VNbC2 in R-3m
functional: r²SCAN
density of states within about 0.4 eV of the Fermi level: 0.436 states/eV per atom

monoclinic ordered In₀.₇₅Ga₀.₂₅P₀.₂₅As₀.₇₅ in Pm, V_{As} (q = 0) center (site 2 of 3), 32-atom host supercell, chemical potentials taken from the elemental phases
functional: PBE
remark: doubtful
formation energy: 2.54 eV